Computed values

Calculations on intermetallic LaNiAu₂ [Cmcm] with DFT (r2SCAN) (remark: metallic, and in good metals electrons carry most of the heat) yield a K/μ of 3.09, a longitudinal acoustic velocity of 3.57 km s⁻¹, a S-wave velocity V_S of 1.70 km s⁻¹, a v_m of 1.91 km s⁻¹, a θ_D of 210 K and a minimum lattice thermal conductivity κ_min of 0.53 W/m·K.
Calculations on intermetallic Cu₂Au₄Ga [I4/mmm] with DFT (r2SCAN) (remark: metallic, and in good metals electrons carry most of the heat) yield a K/μ of 5.35, a longitudinal acoustic velocity of 3.44 km s⁻¹, a S-wave velocity V_S of 1.33 km s⁻¹, a v_m of 1.51 km s⁻¹, a θ_D of 176 K and a minimum lattice thermal conductivity κ_min of 0.52 W/m·K.